DFT results

- MgAuCu₂ intermetallic (I4/mmm, #139), substitutional palladium on the gold site (Pd_Au), with 20% palladium: DFT-PBEsol electronic DOS in a window of about ±0.4 eV centered on the Fermi energy 0.302 states/eV per atom